DFT results

HfNi5 (space group Cmmm), +3% biaxial strain in the (100) plane, other dimensions held
functional: PBEsol
energy relative to the unstrained cell: 27.75 meV/atom
mean in-plane stress, positive in tension: 11.54 GPa

InAsO4 (space group Cmcm), at the lattice parameters of InVO4
functional: HSE06
theoretical band gap: 3.21 eV